| formula | system | method | total energy per atom referenced to zero strain [meV per atom] | mean in-plane stress (negative in compression) [GPa] |
|---|---|---|---|---|
| α-GeTe | (10-10) plane strained biaxially by -1.6% | LDA | 3.969 | -1.528 |
| chalcopyrite CdGeP2 | (001) plane strained biaxially by +1% | LDA | 1.283 | 0.993 |